DFT-PBEsol run on (100)-oriented CePd2Si2 surface (I4/mmm, tetragonal), t_film = 6.2 Å finished: nearest-neighbor distance averaged over all atoms = 2.524 Å, vertical distance between the film's topmost and bottommost nuclei = 4.316 Å, minimum atomic pair distance r_min = 2.325 Å
DFT-PBEsol run on iron diantimonide (FeSb2) (Pnnm, orthorhombic), (010)-oriented surface, t_film = 9.6 Å finished: nearest-neighbor distance averaged over all atoms = 2.525 Å, vertical distance between the film's topmost and bottommost nuclei = 8.504 Å, minimum atomic pair distance r_min = 2.506 Å
DFT (r2SCAN) run on (110)-oriented RuCoGaGe surface (F-43m, cubic), t_film = 10.4 Å finished: nearest-neighbor distance averaged over all atoms = 2.464 Å, vertical distance between the film's topmost and bottommost nuclei = 8.825 Å, minimum atomic pair distance r_min = 2.384 Å
DFT (r2SCAN) run on (11-20)-oriented ZrTi2Pt3Si3 surface (P3m1, trigonal), t_film = 8.4 Å finished: nearest-neighbor distance averaged over all atoms = 2.481 Å, vertical distance between the film's topmost and bottommost nuclei = 6.640 Å, minimum atomic pair distance r_min = 2.390 Å